Calculated properties

formula	space group	case	experimental value	theory	result
AgCuO	Cmcm, No. 63	-	-	DFT-PBEsol	density 7.862 g/cm³; mean nearest-neighbour distance 2.009 Å; unit cell dimension a 4.647 Å; lattice constant b 5.877 Å; average distance from the Ag site to its 4 nearest neighbors 2.489 Å
lanthanum niobate	P4̄m2, No. 115	-	LaNbO4 (monoclinic, C2/c): density 5.906 g/cm³ (powder, X-ray density, XRD unit cell)	DFT (r2SCAN)	density 6.507 g/cm³; mean nearest-neighbour distance 2.154 Å; unit cell dimension a 3.619 Å; unit-cell parameter c 5.763 Å; average distance from the La site to its 4 nearest neighbors 2.285 Å
Te4Se5	P1	P1 order with 67% unlike pairs	-	DFT-PBEsol	density 6.031 g/cm³; mean nearest-neighbour distance 2.596 Å; unit cell dimension a 6.875 Å; lattice constant b 6.895 Å; unit-cell parameter c 6.946 Å
Al2BAs3	P3m1	-	-	DFT (r2SCAN)	density 4.032 g/cm³; mean nearest-neighbour distance 2.273 Å; unit cell dimension a 3.796 Å; unit-cell parameter c 19.11 Å; average first-shell bond length around the As site 2.337 Å